Calculated properties

HSE06 on r2SCAN geometries gives an In atom (bonded to 6 O at 2.10 to 2.36 Å) in amorphous In-Ga-Zn oxide (In:Ga:Zn = 3:1:1) (defect-free, quenched sample 4) (remark: such values missed their lab check, which had only other elements; a learned potential made the glass) a ¹¹⁵In quadrupolar coupling constant C_Q of -214 MHz.

LAK on r2SCAN geometries predicts that an In atom (bonded to 6 O; 2.97 Å from the defect) at interstitial H (charge -1; as H on metal; nearest metals In at 1.8 Å, In at 2.0 Å, Ga at 2.8 Å, In at 3.0 Å and Ga at 3.1 Å) in a-In-Ga-O (cation ratio In:Ga = 3:1) (remark: such values missed their lab check, which had only other elements; a learned potential made the glass; usually not the lowest form at this charge) has a ¹¹⁵In quadrupolar coupling constant C_Q of 200 MHz.

r²SCAN gives an In atom (bonded to 5 O; 3.74 Å from the defect) at an O vacancy (charge 0; the missing O was bonded to 1 In, 1 Ga and 2 Zn; nearest metals Ga at 1.5 Å, Zn at 1.5 Å, In at 2.2 Å, Zn at 2.5 Å and Zn at 3.6 Å) in InGaZnO4 quenched into the amorphous state at 3 K ps⁻¹ (remark: such values missed their lab check, which had only other elements; a learned potential made the glass) a ¹¹⁵In quadrupolar coupling constant C_Q of 344 MHz and an EFG asymmetry parameter η of 0.70.

r2SCAN with semicore states gives an In atom (bonded to 6 O at 2.05 to 2.33 Å) in amorphous In-Ga-Zn oxide (In:Ga:Zn = 1:1:2) (defect-free, quenched sample 4) (remark: such values missed their lab check, which had only other elements; a learned potential made the glass) a ¹¹⁵In quadrupolar coupling constant C_Q of -297 MHz.

r²SCAN predicts that an In atom (bonded to 5 O at 2.04 to 2.29 Å) in non-crystalline In–Ga–Zn oxide with [In]:[Ga]:[Zn] = 4:1:1 (defect-free, quenched sample 4) (remark: such values missed their lab check, which had only other elements; a learned potential made the glass; the sign means little, as η is near 1) has a ¹¹⁵In quadrupolar coupling constant C_Q of 146 MHz and an EFG asymmetry parameter η of 0.92.

HSE06 on r2SCAN geometries predicts that an In atom (bonded to 5 O; 3.64 Å from the defect) at interstitial H (charge -1; as H on metal; nearest metals In at 1.8 Å, Zn at 2.3 Å, In at 2.8 Å, Zn at 3.0 Å and Zn at 3.1 Å) in non-crystalline In–Ga–Zn oxide with [In]:[Ga]:[Zn] = 4:2:3 (remark: such values missed their lab check, which had only other elements; a learned potential made the glass; usually not the lowest form at this charge) has a ¹¹⁵In quadrupolar coupling constant C_Q of 325 MHz.

LAK on r2SCAN geometries gives an In atom (bonded to 5 O at 2.04 to 2.26 Å) in non-crystalline In–Ga–Zn oxide with [In]:[Ga]:[Zn] = 3:1:2 (defect-free, quenched sample 6) (remark: such values missed their lab check, which had only other elements; a learned potential made the glass) a ¹¹⁵In quadrupolar coupling constant C_Q of 161 MHz.

HSE06 on r2SCAN geometries gives an In atom (bonded to 6 O; 3.37 Å from the defect) at interstitial H (charge -1; as H on metal; nearest metals Zn at 1.7 Å, In at 1.8 Å, Zn at 3.0 Å, In at 3.2 Å and In at 3.3 Å) in a-In-Zn-O (cation ratio In:Zn = 2:1) (remark: such values missed their lab check, which had only other elements; a learned potential made the glass; usually not the lowest form at this charge) a ¹¹⁵In quadrupolar coupling constant C_Q of 210 MHz.

LAK on r2SCAN geometries gives an In atom (bonded to 6 O; 2.52 Å from the defect) at interstitial H (charge +1; as a hydroxyl; nearest metals Zn at 2.2 Å, Ga at 2.4 Å, In at 2.5 Å, In at 2.8 Å and In at 2.9 Å) in amorphous In-Ga-Zn oxide (In:Ga:Zn = 5:1:3) (remark: such values missed their lab check, which had only other elements; a learned potential made the glass) a ¹¹⁵In quadrupolar coupling constant C_Q of -139 MHz.

HSE06 on r2SCAN geometries gives an In atom (bonded to 5 O; 3.92 Å from the defect) at interstitial H (charge -1; as H on metal; nearest metals Ga at 1.7 Å, In at 1.9 Å, In at 3.0 Å, Ga at 3.0 Å and In at 3.2 Å) in non-crystalline In–Ga–Zn oxide with [In]:[Ga]:[Zn] = 2:1:2 (remark: such values missed their lab check, which had only other elements; a learned potential made the glass; usually not the lowest form at this charge) a ¹¹⁵In quadrupolar coupling constant C_Q of 278 MHz.

r²SCAN gives an In atom (bonded to 5 O; 3.77 Å from the defect) at an O vacancy (charge +2; the missing O was bonded to 1 In, 1 Ga and 1 Zn; nearest metals Ga at 1.9 Å, In at 2.1 Å, Zn at 2.3 Å, Zn at 3.2 Å and Zn at 3.3 Å) in non-crystalline In–Ga–Zn oxide with [In]:[Ga]:[Zn] = 1:1:4 (remark: such values missed their lab check, which had only other elements; a learned potential made the glass; includes a lasting rearrangement of the glass) a ¹¹⁵In quadrupolar coupling constant C_Q of 199 MHz and an EFG asymmetry parameter η of 0.41.

LAK on r2SCAN geometries predicts that an In atom (bonded to 6 O at 2.08 to 2.32 Å) in a-In-Ga-O (cation ratio In:Ga = 1:5) (defect-free, quenched sample 1) (remark: such values missed their lab check, which had only other elements; a learned potential made the glass) has a ¹¹⁵In quadrupolar coupling constant C_Q of 244 MHz.

LAK on r2SCAN geometries predicts that an In atom (bonded to 6 O at 2.05 to 2.55 Å) in non-crystalline In–Ga–Zn oxide with [In]:[Ga]:[Zn] = 2:2:1 (defect-free, quenched sample 3) (remark: such values missed their lab check, which had only other elements; a learned potential made the glass) has a ¹¹⁵In quadrupolar coupling constant C_Q of -251 MHz.

r²SCAN predicts that an In atom (bonded to 5 O; to 6 O without the defect; 3.61 Å from the defect) at an O vacancy holding one H (charge -1; as H on metal; the missing O was bonded to 1 In and 3 Zn; nearest metals Zn at 1.5 Å, Zn at 2.0 Å, Zn at 2.1 Å, In at 2.1 Å and In at 3.5 Å) in a-In-Zn-O (cation ratio In:Zn = 1:3) (remark: such values missed their lab check, which had only other elements; a learned potential made the glass; it may ionize in a larger cell; metals trap two of the electrons, and in HSE06 such forms are almost never as stable as charge +1) has a ¹¹⁵In quadrupolar coupling constant C_Q of 285 MHz and an EFG asymmetry parameter η of 0.41.

HSE06 on r2SCAN geometries predicts that an In atom (bonded to 6 O at 2.03 to 2.38 Å) in non-crystalline In–Ga–Zn oxide with [In]:[Ga]:[Zn] = 3:2:1 (defect-free, quenched sample 2) (remark: such values missed their lab check, which had only other elements; a learned potential made the glass; the sign means little, as η is near 1) has a ¹¹⁵In quadrupolar coupling constant C_Q of -295 MHz.

HSE06 on r2SCAN geometries gives an In atom (with a share of the trapped electrons; neighbours O at 2.09, 2.15, 2.38 and 2.54 Å; nearest metal Zn at 2.61 Å; 3.06 Å from the defect) at interstitial H (charge -1; as a hydroxyl; nearest metals In at 2.7 Å, In at 2.7 Å, In at 2.9 Å, In at 3.1 Å and Zn at 3.1 Å) in a-In-Zn-O (cation ratio In:Zn = 1:1) (remark: such values missed their lab check, which had only other elements; a learned potential made the glass; it may ionize in a larger cell; metals trap two of the electrons, and in HSE06 such forms are almost never as stable as charge +1; includes a lasting rearrangement of the glass) a ¹¹⁵In quadrupolar coupling constant C_Q of -412 MHz and an EFG asymmetry parameter η of 0.85.

r²SCAN gives an In atom (bonded to 6 O; 3.56 Å from the defect) at an O vacancy (charge +2; the missing O was bonded to 3 In and 1 Zn; nearest metals Zn at 2.1 Å, In at 2.2 Å, In at 2.3 Å, In at 2.3 Å and Ga at 3.4 Å) in non-crystalline In–Ga–Zn oxide with [In]:[Ga]:[Zn] = 10:1:1 (remark: such values missed their lab check, which had only other elements; a learned potential made the glass) a ¹¹⁵In quadrupolar coupling constant C_Q of 132 MHz and an EFG asymmetry parameter η of 0.86.

LAK on r2SCAN geometries gives an In atom (neighbours O at 2.13, 2.22, 2.30, 2.36, 2.36 and 2.54 Å; H at 1.95 Å; nearest metal Ga at 3.19 Å; 1.95 Å from the defect) at an O vacancy holding two H (charge 0; as two H on metals; the missing O was bonded to 1 In and 2 Ga; nearest metals Ga at 1.9 Å, Ga at 2.0 Å, In at 2.2 Å, In at 3.2 Å and Ga at 3.2 Å) in a-In-Ga-O (cation ratio In:Ga = 1:1) (remark: such values missed their lab check, which had only other elements; a learned potential made the glass) a ¹¹⁵In quadrupolar coupling constant C_Q of -194 MHz and an EFG asymmetry parameter η of 0.27.

LAK on r2SCAN geometries gives an In atom (bonded to 6 O; 2.45 Å from the defect) at interstitial H (charge +1; as a hydroxyl; nearest metals Ga at 2.4 Å, In at 2.4 Å, Zn at 2.5 Å, Ga at 2.6 Å and Ga at 2.9 Å) in non-crystalline In–Ga–Zn oxide with [In]:[Ga]:[Zn] = 2:3:1 (remark: such values missed their lab check, which had only other elements; a learned potential made the glass) a ¹¹⁵In quadrupolar coupling constant C_Q of -173 MHz.

HSE06 on r2SCAN geometries predicts that an In atom (bonded to 5 O; 3.56 Å from the defect) at interstitial H (charge -1; as H on metal; nearest metals Zn at 1.7 Å, Zn at 1.7 Å, Zn at 1.8 Å, Zn at 2.8 Å and In at 3.2 Å) in amorphous In-Zn oxide (In:Zn = 1:2) (remark: such values missed their lab check, which had only other elements; a learned potential made the glass; it may ionize in a larger cell; usually not the lowest form at this charge) has a ¹¹⁵In quadrupolar coupling constant C_Q of 142 MHz.

r²SCAN predicts that an In atom (bonded to 6 O at 2.08 to 2.27 Å) in amorphous In-Ga-Zn oxide (In:Ga:Zn = 1:3:6) (defect-free, quenched sample 2) (remark: such values missed their lab check, which had only other elements; a learned potential made the glass) has a ¹¹⁵In quadrupolar coupling constant C_Q of -201 MHz and an EFG asymmetry parameter η of 0.51.